{"compound": "corundum (aluminum(III) oxide)", "system": "Ni substitutional on Al, charge -1, spin 1, about C3 symmetry, nucleus: Ni with 6 O at 1.98 to 2.07 Å, part of the defect and with the most spin", "method": "DFT-HSE06", "remark": "transition-metal guests' couplings missed their lab check; much of the isotropic part may be the PAW potential's error; the orbital term is left out, and may be large", "smallest-magnitude principal value of the ⁶¹Ni hyperfine tensor [MHz]": 71.0, "⁶¹Ni A-tensor principal value (middle by magnitude) [MHz]": 71.0, "principal component of A(⁶¹Ni) with the largest absolute value [MHz]": 78.3, "⁶¹Ni core-polarisation contact hyperfine term [MHz]": 84.9}